Simulation summary

Calculations on a Pt interstitial in Ga₇AlAs₈ (F4̄3m, cubic) (ordered alloy) with DD-RSH-CAM (remark: this charge state isn't settled) yield a d_min(Pt–As), q = +2 of 2.44 Å and a d_min(Pt–As), q = +1 of 2.47 Å.